First-principles data

| formula | space group | method | result |
|---|---|---|---|
| CaSiP₂ | I4̄2d | r2SCAN+rVV10 | theoretical minimum direct band gap 1.71 eV |
| LiPd2F5 | I41/amd | r²SCAN | net magnetization 0.00 μB per atom |